formula & space group & functional & remark & formation energy [eV/atom] \\
\hline
ZrSiNbN₃ & P3m1, trigonal & MACE-MPA-0 (machine-learned potential) & - & -0.88 \\
Cd₂SrWO₆ & C2/m, monoclinic & AM05 & - & -1.81 \\
Sc₂Ni₂Ge & Immm, orthorhombic & r²SCAN & - & -0.68 \\
T′-lanthanum cuprate & - & r2SCAN+rVV10 & - & -2.92 \\
KCu3SSe & P3m1 & MS0 & - & -0.48 \\
Cd₇Se₅Te₂ & R3m, rhombohedral & PBEsol & - & -0.50 \\
Mg2Mn3O8 & P63mc & PBEsol & - & -2.08 \\
AgGa₂Ge₅ & Fmmm, orthorhombic & MS-PBEl & doubtful: it includes the strain energy of another functional's geometry & 0.19 \\
Pd5GeP & P4/mmm & SevenNet-0 (machine-learned potential) & - & -0.48 \\
BaZnAuGa2 & Imm2 & PET-OMat-S (machine-learned potential) & - & -0.48 \\
BiSbSSe₂ & Cm, monoclinic & rVV10 & - & -0.36 \\
Cs₂Zn₂SnTe₄ & C2/m, monoclinic & PBEsol & - & -0.64 \\
HfPt₃B & Pm-3m, cubic & RPA@r2SCAN & - & -0.41 \\
TiWGe & P4/nmm, tetragonal & LDA & doubtful: it includes the strain energy of another functional's geometry & -0.08 \\
Ni₃CuSi₂ & P6/mmm, hexagonal & MACE-MPA-0 (machine-learned potential) & - & -0.25 \\
ScZn₂ & Fd-3m, cubic & PBEsol & - & -0.36 \\